Computed values

With r2SCAN meta-GGA, we obtain for SrCuPdF6 (P312) a formation energy of -2.44 eV/atom. With r2SCAN meta-GGA, we obtain for Cs2Mo2O5(HAsO4)2·H2O (P-1) a formation energy of -1.69 eV/atom.